According to HSE06, PtNi3Al4 (I4/mmm) (remark: doubtful: it includes the strain energy of another functional's geometry) has an energy of formation of -0.82 eV per atom. At the PBEsol level, a (001)-oriented AgSn2Bi surface (Cmcm) (t_film = 12.8 Å) shows a work function of 4.19 eV. According to r2SCAN, a (110)-oriented Ag5Al2 surface (I4/mmm) (t_film = 6.5 Å) has a mean distance to the nearest neighbour of 2.712 Å, a distance between the film's outermost nuclei of 4.441 Å and a shortest distance between two atoms of 2.678 Å. At the LDA level, ZrPdTe4 (P-3m1) shows a density of states within about 0.4 eV of the Fermi level of 0.468 states/eV per atom. At the PET-OMAD-S (machine-learned potential) level, TiHfZrTaSe8 (P2/m) (remark: doubtful: it includes the strain energy of another functional's geometry) shows an energy of mixing from TiHf2TaSe8 and TiZr2TaSe8 in the P2/m structure of 0.300 meV/atom. According to r2SCAN, Ga3NPSb (Cm) has an energy of formation of -0.21 eV per atom. At the GAM level, a (110)-oriented TiRhCoSn surface (F-43m) (t_film = 4.4 Å) (remark: not the ground state) shows a net moment of 0.01 μB per atom. According to optB88-vdW, the neutral Ir vacancy (next to 8 Ir and 4 Rh) in Ir3Rh2 (I4/mmm) (Rh-rich limit, 25-atom supercell) (remark: doubtful: it includes the strain energy of another functional's geometry) has a defect formation energy of 1.38 eV. At the r2SCAN level, Pb at the Cu position in CuHg2InS4 (Pmn21) (substitution level 1/4) shows a lattice constant a of 8.261 Å, a lattice constant b of 7.149 Å, a lattice constant c of 6.708 Å, a mean distance from the doped site to its 4 nearest neighbours of 2.825 Å and a change in volume per atom of 5.218 %. At the HSE06 level, a (010) film of InPd4Sb3 (about 11 Å thick (on the ordered crystal's own axes)) shows a computed band gap of 0.00 eV. At the EAM (force field) level, a (10-10)-oriented Pt2Pd7 surface (P-62m) (t_film = 6.6 Å) shows a surface energy of 1.89 J/m². According to r2SCAN, a (11-20)-oriented Zr2WVC4 surface (R3m) (t_film = 4.7 Å) has a mean distance to the nearest neighbour of 2.097 Å, a distance between the film's outermost nuclei of 3.274 Å and a shortest distance between two atoms of 1.963 Å. At the r2SCAN+SOC level, the (100) surface of SrZn2GeSi (I4mm) (8.7 Å film) (remark: doubtful: it includes the strain energy of another functional's geometry) shows a surface energy of 0.87 J/m². According to PET-OMAD-S (machine-learned potential), Pd at the Nb position in L12 NbRu3 (substitution level 1/8) has a substitution energy of 1.96 eV. According to SevenNet-l3i5+D3(BJ) (machine-learned potential), I at the Te position in AgCuGa2Se2Te2 (C2) (substitution level 1/10) has a substitution energy of -0.18 eV. At the r2SCAN+rVV10 level, a neutral Sn vacancy in Li2MnSnSe4 (I-4) (32-atom cell) shows a net spin moment of the cell of 0.001 μB and a largest spin moment on one atom of 4.133 μB. At the MACE-MPA-0 (machine-learned potential) level, Sn substituting for Al (site 4 of 4) in Al2BP2As (P3m1) (1 in 16) shows a substitution energy of 1.23 eV. According to r2SCAN, a (100)-oriented dizirconium silicide surface (I4/mmm) (t_film = 5.8 Å) has a surface energy of 1.90 J/m². At the r2SCAN+SOC level, a (100)-oriented K2SnBr4 surface (C2/m) (t_film = 18.6 Å) (remark: doubtful: it includes the strain energy of another functional's geometry) shows a surface energy of 0.15 J/m². At the HSE06 level, SrMgZn2F8 (Cmmm) shows a volume of 13.2 Å³ per atom. According to PBEsol, MnFe3 (P63/mmc) (remark: doubtful) has an elastic constant C13 of 82.62 GPa, an elastic constant C33 of 511.5 GPa, an elastic constant C44 of 177.9 GPa, a largest spin moment on one atom of 1.084 μB, a Poisson's ratio (Hill average) of 0.196 and a longitudinal speed of sound in a polycrystal of 7.293 km/s. According to r2SCAN, a (10-10)-oriented Ti3Ni3GeSi2 surface (P-62m) (t_film = 10.5 Å) has a mean distance to the nearest neighbour of 2.402 Å, a distance between the film's outermost nuclei of 9.438 Å and a shortest distance between two atoms of 2.299 Å. At the HSE06 level, Bi at the Se position in CuAlSeTe (I212121) (substitution level 1/8) shows a computed widest gap near the Fermi level of 1.214 eV and a computed gap between filled and empty levels of 0.000 eV. According to HSE12s, Fe4Co7Pt3 (P4mm) has a density of states within about 0.4 eV of the Fermi level of 0.262 states/eV per atom, a spin polarisation near the Fermi level of -19.98 % and a largest spin moment on one atom of 3.559 μB.